glassy Hf0.79Zr0.21OxNy (N/(N+O) = 0.07); r2SCAN+rVV10 (remark: a learned potential made the glass; this method failed its lab check; its conductivities tend to be low); Allen-Feldman thermal conductivity at 600 K: 1.02 W m-1 K-1
glassy Ge28S17Se10Te45; r2SCAN+rVV10 (remark: a learned potential made the glass; this method failed its lab check; its conductivities tend to be low); Allen-Feldman thermal conductivity at 600 K: 0.129 W m-1 K-1
glassy Ca0.5Si0.5O1.5; r2SCAN+rVV10 (remark: a learned potential made the glass; this method failed its lab check; its conductivities tend to be low); Allen-Feldman thermal conductivity at 100 K: 0.470 W m-1 K-1; Allen-Feldman thermal conductivity at 150 K: 0.625 W m-1 K-1; Allen-Feldman thermal conductivity at 200 K: 0.720 W m-1 K-1; Allen-Feldman thermal conductivity at 250 K: 0.783 W m-1 K-1; Allen-Feldman thermal conductivity at 400 K: 0.885 W m-1 K-1; Allen-Feldman thermal conductivity at 500 K: 0.920 W m-1 K-1
glassy Ti0.68Bi0.32O1.84; r2SCAN+rVV10 (remark: a learned potential made the glass; this method failed its lab check; its conductivities tend to be low); Allen-Feldman thermal conductivity at 600 K: 1.04 W m-1 K-1
amorphous In53Ge22Zn13Al12 oxide; r2SCAN+rVV10 (remark: a learned potential made the glass; this method failed its lab check; its conductivities tend to be low); Allen-Feldman thermal conductivity at 600 K: 0.790 W m-1 K-1
glassy SiOxNy (N/(N+O) = 0.75); r2SCAN+rVV10 (remark: a learned potential made the glass; this method failed its lab check; its conductivities tend to be low); Allen-Feldman thermal conductivity at 100 K: 0.474 W m-1 K-1; Allen-Feldman thermal conductivity at 150 K: 0.768 W m-1 K-1; Allen-Feldman thermal conductivity at 200 K: 0.997 W m-1 K-1; Allen-Feldman thermal conductivity at 250 K: 1.17 W m-1 K-1; Allen-Feldman thermal conductivity at 400 K: 1.48 W m-1 K-1; Allen-Feldman thermal conductivity at 500 K: 1.60 W m-1 K-1
glassy Al0.46Ta0.38Hf0.16O1.96; r2SCAN+rVV10 (remark: a learned potential made the glass; this method failed its lab check; its conductivities tend to be low); Allen-Feldman thermal conductivity at 600 K: 0.984 W m-1 K-1
glassy La0.72Al0.28O1.5; r2SCAN+rVV10 (remark: a learned potential made the glass; this method failed its lab check; its conductivities tend to be low); Allen-Feldman thermal conductivity at 100 K: 0.413 W m-1 K-1; Allen-Feldman thermal conductivity at 150 K: 0.547 W m-1 K-1; Allen-Feldman thermal conductivity at 200 K: 0.634 W m-1 K-1; Allen-Feldman thermal conductivity at 250 K: 0.692 W m-1 K-1; Allen-Feldman thermal conductivity at 400 K: 0.775 W m-1 K-1; Allen-Feldman thermal conductivity at 500 K: 0.800 W m-1 K-1
amorphous Si$_{17.8}$La$_{13.9}$Zr$_{3.9}$O$_{64.3}$; r2SCAN+rVV10 (remark: a learned potential made the glass; this method failed its lab check; its conductivities tend to be low); Allen-Feldman thermal conductivity at 600 K: 0.735 W m-1 K-1
glassy Ge27S23Se50; r2SCAN+rVV10 (remark: a learned potential made the glass; this method failed its lab check; its conductivities tend to be low); Allen-Feldman thermal conductivity at 600 K: 0.145 W m-1 K-1
glassy Si0.65Zn0.35O1.65; r2SCAN+rVV10 (remark: a learned potential made the glass; this method failed its lab check; its conductivities tend to be low); Allen-Feldman thermal conductivity at 100 K: 0.403 W m-1 K-1; Allen-Feldman thermal conductivity at 150 K: 0.533 W m-1 K-1; Allen-Feldman thermal conductivity at 200 K: 0.622 W m-1 K-1; Allen-Feldman thermal conductivity at 250 K: 0.685 W m-1 K-1; Allen-Feldman thermal conductivity at 400 K: 0.797 W m-1 K-1; Allen-Feldman thermal conductivity at 500 K: 0.838 W m-1 K-1
glassy Ge14Sb24Te62; r2SCAN+rVV10 (remark: a learned potential made the glass; this method failed its lab check; its conductivities tend to be low); Allen-Feldman thermal conductivity at 100 K: 0.143 W m-1 K-1; Allen-Feldman thermal conductivity at 150 K: 0.148 W m-1 K-1; Allen-Feldman thermal conductivity at 200 K: 0.151 W m-1 K-1; Allen-Feldman thermal conductivity at 250 K: 0.152 W m-1 K-1; Allen-Feldman thermal conductivity at 400 K: 0.153 W m-1 K-1; Allen-Feldman thermal conductivity at 500 K: 0.153 W m-1 K-1